Calculated properties

## hydrogen-terminated Si(110) surface, reaction H* + H* → H2(g) (recombinative desorption) at two bonded surface atoms (Si-H and Ge-H), 1.25 nm² cell
transition-state theory on HSE06-D3(BJ)//r2SCAN+rVV10 results
remark: r2SCAN+rVV10 missed its lab check on barriers; a higher saddle may lie on the way; other bonds change too; the surface rearranged as it relaxed
log10(k/s⁻¹) at 400 °C: -4.2
log10(k/s⁻¹) at 600 °C: -0.1
log10(k/s⁻¹) at 800 °C: 2.5
log10(k/s⁻¹) at 1000 °C: 4.3